Computed values

TM run on Zr6AgIn in Pm-3 finished: average volume per atom = 21.5 Å3/atom